First-principles data

Task: estimate the PET-OMat-S (machine-learned potential) result for Cu3Pt2Rh2 in C2/m, #12 (remark: without LO-TO splitting).
Answer: highest Γ-point phonon frequency 228 cm-1